DFT results

Q: What does ωB97M-V with measured sublimation enthalpies give for the reaction Ru(acac)3(g) + 3 HCHO(g) → Ru(s) + 27/4 C2H4(g) + 9/2 CO2(g) (acac: acetylacetonate) (remark: this method missed its lab check)?
A: The reaction enthalpy at 298 K is -0.15 eV.